Computed values

formula; case; functional; remark; result
gaseous SiF3(NiPr2); name: (diisopropylamino)trifluorosilane; r2SCAN-D4//ωB97X-D3(BJ); not checked against measurements; "vertical ionisation energy (VIE) 8.65 eV; AIE 8.17 eV"
gaseous SnCl2(OH2); name: aquadichlorotin; ωB97M-V//ωB97X-D3(BJ); not checked against measurements; "vertical ionisation energy (VIE) 9.74 eV; AIE 9.13 eV; electron affinity (vertical) 0.26 eV; AEA to a weakly bound anionic complex of fragments 1.38 eV; vertical detachment energy (VDE) of the anion as a loosely bound fragment complex 2.13 eV"
gaseous PtCl4; name: platinum tetrachloride; r2SCAN-D4//ωB97X-D3(BJ); not checked against measurements; "vertical ionisation energy (VIE) 10.18 eV; electron affinity (vertical) 4.61 eV; AEA 4.71 eV; vertical detachment energy of the anion 4.77 eV"
gaseous C2H3Cl; name: chloroethylene; B2GP-PLYP-D3(BJ)//ωB97X-D3(BJ); -; "vertical ionisation energy (VIE) 10.03 eV; AIE 9.78 eV"
gaseous Si(NMe2)2(NEtMe); name: bis(dimethylamido)(ethylmethylamido)silicon; B2GP-PLYP-D3(BJ)//ωB97X-D3(BJ); not checked against measurements; "vertical ionisation energy (VIE) 6.05 eV; AIE 4.76 eV; electron affinity (vertical) 0.01 eV; AEA 0.96 eV; vertical detachment energy of the anion 1.72 eV"
gaseous Si(NMe2)3; name: tris(dimethylamido)silicon; B2GP-PLYP-D3(BJ)//ωB97X-D3(BJ); not checked against measurements; "vertical ionisation energy (VIE) 6.00 eV; AIE 4.80 eV; electron affinity (vertical) -0.02 eV; AEA 0.93 eV; vertical detachment energy of the anion 1.71 eV"
gaseous CaH2; name: calcium dihydride; ωB97M-V//ωB97X-D3(BJ); not checked against measurements; "vertical ionisation energy (VIE) 8.19 eV; adiabatic IP (cation undergoes rearrangement) 6.11 eV; electron affinity (vertical) 0.07 eV; AEA 0.44 eV; vertical detachment energy of the anion 0.60 eV"
gaseous La(SMe)3; name: tris(methanethiolato)lanthanum; ωB97M-V//ωB97X-D3(BJ); not checked against measurements; "vertical ionisation energy (VIE) 8.65 eV; AIE 7.73 eV; electron affinity (vertical) 0.75 eV; AEA 0.86 eV; vertical detachment energy of the anion 0.92 eV"
gaseous Ir(CO)(NH3); name: ammine(carbonyl)iridium; ωB97M-V//ωB97X-D3(BJ); not checked against measurements; "vertical ionisation energy (VIE) 7.45 eV; AIE 7.36 eV"
gaseous GeCl3(NH2); name: aminotrichlorogermane; PBE0-D3(BJ)//ωB97X-D3(BJ); not checked against measurements; "vertical ionisation energy (VIE) 10.59 eV; AIE 9.79 eV; AEA 1.50 eV; vertical detachment energy of the anion 3.35 eV"
gaseous PtBr; name: platinum monobromide; B2GP-PLYP-D3(BJ)//ωB97X-D3(BJ); "not checked against measurements; includes a large, rough spin-orbit shift"; "vertical ionisation energy (VIE) 9.33 eV; electron affinity (vertical) 2.36 eV; AEA 2.37 eV; vertical detachment energy of the anion 2.36 eV"
gaseous Cu(hfac); name: (hexafluoroacetylacetonato)copper; B2GP-PLYP-D3(BJ)//ωB97X-D3(BJ); "not checked against measurements; the double hybrid and the other functionals disagree"; "vertical ionisation energy (VIE) 10.08 eV; AIE 9.60 eV"
gaseous NbBr4; name: niobium tetrabromide; PBE0-D3(BJ)//ωB97X-D3(BJ); not checked against measurements; "vertical ionisation energy (VIE) 7.62 eV; AIE 7.47 eV; electron affinity (vertical) 2.39 eV; AEA 2.73 eV; vertical detachment energy of the anion 2.99 eV"
gaseous SiMeI3; name: triiodo(methyl)silane; B2GP-PLYP-D3(BJ)//ωB97X-D3(BJ); not checked against measurements; "vertical ionisation energy (VIE) 9.11 eV; adiabatic IP (cation undergoes rearrangement) 8.93 eV; electron affinity (vertical) 0.13 eV; AEA 1.26 eV; vertical detachment energy of the anion 2.34 eV"
gaseous Ni(CO)3(PF3); name: tricarbonyl(trifluorophosphine)nickel; ωB97M-V//ωB97X-D3(BJ); "not checked against measurements; the double hybrid and the other functionals disagree"; "vertical ionisation energy (VIE) 8.64 eV; AIE 7.92 eV"
gaseous PH(CF3); name: hydrido(trifluoromethyl)phosphorus; CCSD(T)//ωB97X-D3(BJ); not checked against measurements; "vertical ionisation energy (VIE) 10.34 eV; adiabatic IP (cation undergoes rearrangement) 8.40 eV; electron affinity (vertical) 1.92 eV; AEA 2.07 eV; vertical detachment energy of the anion 2.21 eV"
gaseous InMeBr2; name: dibromo(methyl)indium; CCSD(T)//ωB97X-D3(BJ); not checked against measurements; "vertical ionisation energy (VIE) 10.22 eV; AIE 9.64 eV; electron affinity (vertical) 0.38 eV; AEA 1.68 eV; vertical detachment energy of the anion 2.63 eV"
gaseous SnF2(NH2)2; name: diamidodifluorotin; r2SCAN-D4//ωB97X-D3(BJ); not checked against measurements; "vertical ionisation energy (VIE) 10.05 eV; AIE 9.47 eV; electron affinity (vertical) 0.24 eV; AEA 1.31 eV; vertical detachment energy of the anion 2.50 eV"
gaseous MoMeF2; name: difluoro(methyl)molybdenum; B2GP-PLYP-D3(BJ)//ωB97X-D3(BJ); not checked against measurements; "vertical ionisation energy (VIE) 8.80 eV; AIE 8.43 eV; AEA 1.04 eV; vertical detachment energy of the anion 1.85 eV"
gaseous AsH2(SiMe3); name: (trimethylsilyl)arsine; CCSD(T)//ωB97X-D3(BJ); not checked against measurements; "vertical ionisation energy (VIE) 9.00 eV; AIE 8.21 eV"
gaseous ScCl2(OiPr); name: dichloro(isopropoxo)scandium; B2GP-PLYP-D3(BJ)//ωB97X-D3(BJ); not checked against measurements; "vertical ionisation energy (VIE) 10.68 eV; AIE 9.81 eV; electron affinity (vertical) 0.89 eV; AEA 1.12 eV; vertical detachment energy of the anion 1.36 eV"
gaseous SnCl3(OSiMe3); name: trichloro(trimethylsiloxo)tin; ωB97M-V//ωB97X-D3(BJ); not checked against measurements; "vertical ionisation energy (VIE) 10.39 eV; AIE 9.32 eV; electron affinity (vertical) 0.86 eV; AEA 2.29 eV; vertical detachment energy of the anion 3.67 eV"
gaseous SnBrI3; name: bromotriiodotin; ωB97M-V//ωB97X-D3(BJ); not checked against measurements; "vertical ionisation energy (VIE) 9.77 eV; AIE 9.32 eV; AEA 2.72 eV"
gaseous Au(OH); name: hydroxogold; CCSD(T)//ωB97X-D3(BJ); not checked against measurements; "vertical ionisation energy (VIE) 10.02 eV; AIE 10.00 eV; electron affinity (vertical) 1.56 eV; AEA 1.66 eV; vertical detachment energy of the anion 1.86 eV"